Computed values

Task: estimate the RPBE result for the Mo_Al substitutional defect at the (101) symmetric [010]-tilt grain boundary in θ-CuAl₂ (solute coverage of one atom per 0.92 nm²) (remark: not checked against measurements; a lower structure of the clean boundary exists).
Answer: segregation energy from a substitutional site in bulk CuAl2 (negative if bound) (most stable site) -0.27 eV

Task: estimate the r²SCAN result for P substituting for Cu at the coincidence interface of Al-terminated θ-CuAl2(001) with TiN(001) (substituting for Cu 1.7 Å from the interface plane, one solute atom per 0.72 nm², matched at 1:4 surface cells, rotated by 0°, TiN strained by 0.3% and 0.3%) (remark: not checked against measurements; an idealized interface, with no sites tried inside the TiN; the solute relaxes over 1 Å off that site).
Answer: segregation energy from a substitutional site in bulk CuAl2 (negative if bound) -0.15 eV

Q: What does r²SCAN+rVV10 give for P substituting for Al at the coincidence interface of Al-terminated θ-CuAl2(001) with two sheets of graphene (substituting on the most compressed Al site, one solute atom per 1.08 nm², matched at 3:20 surface cells, rotated by 15°, graphene strained by 3.5% and -0.4%) (remark: not checked against measurements; an idealized interface, with no sites tried inside the graphene)?
A: The segregation energy from a substitutional site in bulk CuAl2 (negative if bound) is 0.26 eV.

Task: estimate the r²SCAN result for S substituting for Al at the metastable form of the coincidence interface of Al-terminated θ-CuAl2(001) with N-terminated WC-type TaN(0001) (Γ = 1/1.08 atoms/nm², 3:15 interface supercell, twisted by 15°, TaN lattice strained 0.1% and -3.7%) (remark: not checked against measurements; an idealized interface, with no sites tried inside the TaN; the clean interface may be only metastable; a lower structure may exist).
Answer: segregation energy from a substitutional site in bulk CuAl2 (negative if bound) (most stable site) -1.00 eV

Q: What does r²SCAN give for Al substituting for Cu at the coincidence interface of Al-terminated θ-CuAl2(001) with O-terminated α-quartz SiO2(0001) (substituting on the most open Cu site, one antisite atom per 1.08 nm², matched at 3:5 surface cells, rotated by 15°, SiO2 strained by 3.5% and -0.4%) (remark: not checked against measurements; an idealized interface, with no sites tried inside the SiO2; the partner has distorted)?
A: The segregation energy from a substitutional site in bulk CuAl2 (negative if bound) is -0.23 eV.